Simulation summary

[LAK on r2SCAN geometries] melt-quenched amorphous InGaZnO4 (quench rate 3 K/ps), O atom (bonded to 1 Ga and 2 Zn at 1.79 to 1.97 Å), undefected host, quenched structure no. 4 (remark: such values missed their lab check; a learned potential made the glass): electric quadrupole coupling constant C_Q of the O-17 nucleus = 4.91 MHz
[LAK on r2SCAN geometries] amorphous InGaZnO_x (In/Ga/Zn molar ratio 3/1/1), O atom (neighbours Zn at 1.86 Å (which has 3 O), Zn at 1.93 Å (4 O), Zn at 1.94 Å (4 O); 3.38 Å from the defect) at an O vacancy holding one H (charge -1; as H on metal; the missing O was bonded to 2 In and 1 Zn; nearest metals Ga at 1.1 Å, Zn at 1.8 Å, Zn at 2.0 Å, In at 3.3 Å and Zn at 3.4 Å) (remark: such values missed their lab check; a learned potential made the glass; it may ionize in a larger cell; metals trap two of the electrons, and in HSE06 such forms are almost never as stable as charge +1): electric quadrupole coupling constant C_Q of the O-17 nucleus = 3.67 MHz, η (EFG) = 0.34
[LAK on r2SCAN geometries] amorphous InGaZnO_x (In/Ga/Zn molar ratio 2/1/1), O atom (neighbours Zn at 2.05 Å (which has 4 O), In at 2.15 Å (6 O), In at 2.17 Å (6 O), In at 2.20 Å (3 O); 3.39 Å from the defect) at an O vacancy (charge 0; the missing O was bonded to 1 In and 2 Ga; nearest metals In at 1.5 Å, Ga at 1.7 Å, Ga at 2.8 Å, Zn at 3.2 Å and Zn at 3.3 Å) (remark: such values missed their lab check; a learned potential made the glass): electric quadrupole coupling constant C_Q of the O-17 nucleus = 2.58 MHz, η (EFG) = 0.72
[HSE06 on r2SCAN geometries] amorphous InGaZnO_x (In/Ga/Zn molar ratio 1/3/6), O atom (bonded to 2 In and 2 Zn at 1.99 to 2.28 Å), undefected host, quenched structure no. 2 (remark: such values missed their lab check; a learned potential made the glass): electric quadrupole coupling constant C_Q of the O-17 nucleus = 1.68 MHz
[HSE06 on r2SCAN geometries] amorphous In-Ga oxide (In:Ga = 1:1), O atom (bonded to 3 In and 1 Ga; 3.58 Å from the defect) at an O vacancy (charge 0; the missing O was bonded to 4 In; nearest metals In at 1.7 Å, In at 2.1 Å, In at 2.5 Å, In at 2.6 Å and Ga at 3.8 Å) (remark: such values missed their lab check; a learned potential made the glass; includes a lasting rearrangement of the glass): electric quadrupole coupling constant C_Q of the O-17 nucleus = 1.51 MHz
[LAK on r2SCAN geometries] amorphous In-Ga-O with In:Ga = 1:2, O atom (bonded to 3 Ga; to 1 In and 3 Ga without the defect; 3.71 Å from the defect) at an O vacancy (charge +2; the missing O was bonded to 1 In and 2 Ga; nearest metals In at 1.9 Å, Ga at 2.0 Å, Ga at 2.1 Å, In at 3.3 Å and In at 3.4 Å) (remark: such values missed their lab check; a learned potential made the glass; includes a lasting rearrangement of the glass): electric quadrupole coupling constant C_Q of the O-17 nucleus = 6.17 MHz
[HSE06 on r2SCAN geometries] amorphous InGaZnO_x (In/Ga/Zn molar ratio 4/2/3), O atom (bonded to 1 In and 2 Zn; 3.94 Å from the defect) at interstitial H (charge -1; as a hydroxyl; nearest metals Zn at 2.3 Å, Zn at 2.3 Å, Zn at 2.5 Å, In at 2.7 Å and In at 3.1 Å) (remark: such values missed their lab check; a learned potential made the glass; it may ionize in a larger cell; metals trap two of the electrons, and in HSE06 such forms are almost never as stable as charge +1): electric quadrupole coupling constant C_Q of the O-17 nucleus = 4.43 MHz
[r2SCAN] amorphous Ga-Zn-O with Ga:Zn = 5:1, O atom (bonded to 3 Ga and 1 Zn at 1.90 to 2.03 Å), undefected host, quenched structure no. 1 (remark: such values missed their lab check; a learned potential made the glass): electric quadrupole coupling constant C_Q of the O-17 nucleus = -1.66 MHz, η (EFG) = 0.72
[HSE06 on r2SCAN geometries] amorphous Ga2O3 (a-Ga2O3), O atom (bonded to 3 Ga at 1.82 to 1.93 Å), undefected host, quenched structure no. 2 (remark: such values missed their lab check; a learned potential made the glass): electric quadrupole coupling constant C_Q of the O-17 nucleus = 6.60 MHz
[HSE06 on r2SCAN geometries] amorphous InGaZnO_x (In/Ga/Zn molar ratio 2/3/1), O atom (bonded to 1 In and 2 Ga; 3.56 Å from the defect) at interstitial H (charge -1; as a hydroxyl; nearest metals Ga at 2.5 Å, Ga at 2.7 Å, In at 2.8 Å, In at 3.0 Å and Ga at 3.2 Å) (remark: such values missed their lab check; a learned potential made the glass; it may ionize in a larger cell; metals trap two of the electrons, and in HSE06 such forms are almost never as stable as charge +1): electric quadrupole coupling constant C_Q of the O-17 nucleus = 5.42 MHz
[HSE06 on r2SCAN geometries] amorphous InGaZnO_x (In/Ga/Zn molar ratio 4/1/1), O atom (bonded to 3 In and 1 Ga; 2.94 Å from the defect) at an O vacancy (charge 0; the missing O was bonded to 3 In and 1 Zn; nearest metals In at 1.7 Å, In at 2.1 Å, Zn at 2.3 Å, In at 2.4 Å and Zn at 3.3 Å) (remark: such values missed their lab check; a learned potential made the glass; it may ionize in a larger cell): electric quadrupole coupling constant C_Q of the O-17 nucleus = -2.87 MHz
[r2SCAN] amorphous InGaZnO_x (In/Ga/Zn molar ratio 10/1/1), O atom (bonded to 3 In and 1 Ga at 1.99 to 2.46 Å), undefected host, quenched structure no. 3 (remark: such values missed their lab check; a learned potential made the glass): electric quadrupole coupling constant C_Q of the O-17 nucleus = 1.21 MHz, η (EFG) = 0.79